DFT results

When rhombohedral Y8GeTe4Se3 (R-3m, no. 166) is calculated with r²SCAN+rVV10, the absorption of a small sphere in water (400 to 700 nm) is 21 μm²/μm³ and the absorption of a small sphere in water (700 to 1350 nm) is 14 μm²/μm³.

We ran r2SCAN on tetragonal RhRuZr2 (P4/mmm, no. 123) and found that its absorption of a small sphere in water (400 to 700 nm) is 13 μm²/μm³ and its absorption of a small sphere in water (700 to 1350 nm) is 6.7 μm²/μm³.

When monoclinic Sn3CaS4 (Pm, no. 6) is calculated with r2SCAN, the r2SCAN gap without the coupling is 0.59 eV.

When YIr4Ge6 (I-42m) is calculated with r2SCAN, the resistivity times mean free path along worst axis is 322 ×10⁻¹⁶ Ω m².

We ran r²SCAN+rVV10 on C15H18ClF2NO (C2) and found that its theoretical least direct gap is 4.12 eV.

We ran r²SCAN shifted to the HSE06 gap on orthorhombic GaScCa2Se5 (Cmc21, no. 36) and found that its refractive index at long wavelengths is 2.57, its electronic permittivity is 6.63, its refractive index at 589 nm is 2.80, its birefringence at long wavelengths is 0.065, its birefringence at 589 nm is 0.114 and its onset of direct absorption at 1 per μm is 2.45 eV.

When V2FeNi6 (C2/m) is calculated with r2SCAN, the energy of formation is -0.1 eV/atom.

When tetragonal GaNiFe2 (I4/mmm, no. 139) is calculated with r2SCAN, the states at the Fermi level per eV per atom of its element (Fe 3d) is 1.16, the states at the Fermi level per eV per atom of its element (Ni 3d) is 0.98, the states at the Fermi level per eV per atom of its element (Ga 4s) is 0.053 and the states at the Fermi level per eV per atom of its element (Ga 4p) is 0.27.

When orthorhombic Sn2NiSr (Cmcm, no. 63) is calculated with r2SCAN, the quadrupole coupling size (Ni) is 8.14 MHz and the highest NQR line (Ni) is 4.40 MHz.

When monoclinic C10H8Br2CdI2N2 (P21/c, no. 14) is calculated with r²SCAN+rVV10, the electrons per atom (filled shells, N 2p) is 3.6, the band centre from the valence band top (filled shells, N 2p) is -4.86 eV, the electrons per atom (filled shells, H 1s) is 0.7, the band centre from the valence band top (filled shells, H 1s) is -6.63 eV, the electrons per atom (filled shells, Cd 4d) is 10 and the band centre from the valence band top (filled shells, Cd 4d) is -7.54 eV.

We ran r²SCAN+rVV10 on monoclinic C16H19OP (P21, no. 4) and found that its energy of formation is -0.1 eV/atom.

We ran r2SCAN on orthorhombic La3TlO6 (Cmc21, no. 36) and found that its field gradient Vzz (Tl) is -23.6 ×10²¹ V/m² and its field gradient's asymmetry (Tl) is 0.57.

We ran r2SCAN on Ti4ZnC2S (P-6m2) and found that its electrons per atom (filled shells, Ti 3d) is 2.9, its band centre from the Fermi level (filled shells, Ti 3d) is -2.51 eV, its electrons per atom (filled shells, Zn 3d) is 10, its band centre from the Fermi level (filled shells, Zn 3d) is -6.75 eV, its electrons per atom (filled shells, C 2p) is 3.4 and its band centre from the Fermi level (filled shells, C 2p) is -3.44 eV.

Experiment gives MoRb3O3F3 (phase not stated) a refractive index of 1.583 (at 589 nm). When rhombohedral MoRb3O3F3 (R3, no. 146) is calculated with r²SCAN shifted to the HSE06 gap, the refractive index at long wavelengths is 1.65, the electronic permittivity is 2.74, the refractive index at 589 nm is 1.68, the birefringence at long wavelengths is 0.126, the birefringence at 589 nm is 0.142 and the Abbe number is 36.

When monoclinic YbNa3Br6 (C2, no. 5) is calculated with r²SCAN+rVV10 shifted to the HSE06 gap, the refractive index at long wavelengths is 1.74, the electronic permittivity is 3.03, the refractive index at 589 nm is 1.83, the birefringence at long wavelengths is 0.028, the birefringence at 589 nm is 0.056 and the onset of direct absorption at 1 per μm is 2.67 eV.

We ran r2SCAN on hexagonal Al3RuHf3Ge2 (P-62m, no. 189) and found that its states at the Fermi level is 0.50 per eV per atom.

When orthorhombic Mn2LaPN (Cmcm, no. 63) is calculated with r2SCAN, the nearest neighbours (Mn–N) is 1.93 Å, the nearest neighbours (Mn–P) is 2.48 Å and the nearest neighbours (La–N) is 2.65 Å.

We ran r2SCAN on TiNb2Ga4 (I4/mmm) and found that its nearest neighbours (Ga–Ga) is 2.61 Å, its nearest neighbours (Nb–Ga) is 2.72 Å and its nearest neighbours (Ti–Ga) is 2.74 Å.

When trigonal Ac2PH2Cl (P-3m1, no. 164) is calculated with r2SCAN, the energy above hull is 0.0 meV/atom, the cohesive energy is 4.28 eV/atom, the density is 6.77 g/cm³ and the formation energy with spin-orbit coupling is -1.539 eV/atom.

We ran r2SCAN on orthorhombic SnNiLa (Pnma, no. 62) and found that its mean Bader charge (La) is 1.32 e, its mean Bader charge (Ni) is -0.70 e and its mean Bader charge (Sn) is -0.62 e.

When LiInCl4 (C2/m) is calculated with r²SCAN+rVV10 shifted to the HSE06 gap, the refractive index at long wavelengths is 1.80, the electronic permittivity is 3.25, the refractive index at 589 nm is 1.83, the birefringence at long wavelengths is 0.054, the birefringence at 589 nm is 0.059 and the Abbe number is 37.

We ran r²SCAN+rVV10 on trigonal Ca2GeBr6 (P-31m, no. 162) and found that its quadrupole coupling size (Ge) is 2.25 MHz, its highest NQR line (Ge) is 0.375 MHz, its field gradient Vzz (Br) is 10.5 ×10²¹ V/m², its field gradient's asymmetry (Br) is 0.19, its quadrupole coupling size (Br) is 78.4 MHz and its highest NQR line (Br) is 39.4 MHz.

We ran r2SCAN on monoclinic ZnAgLa (C2/m, no. 12) and found that its electrons per atom (filled shells, Zn 3d) is 9.9 and its band centre from the Fermi level (filled shells, Zn 3d) is -7.33 eV.

We ran r2SCAN on CuAg6Zn5 (Immm) and found that its mean Bader basin volume (Cu) is 13.1 Å³, its mean Bader basin volume (Ag) is 17.5 Å³ and its mean Bader basin volume (Zn) is 13.3 Å³.